Calculations on Sr2In3N2 (space group P2_1/m, No. 11) with DFT (r2SCAN) yield a volume of 22.1 Å3/atom.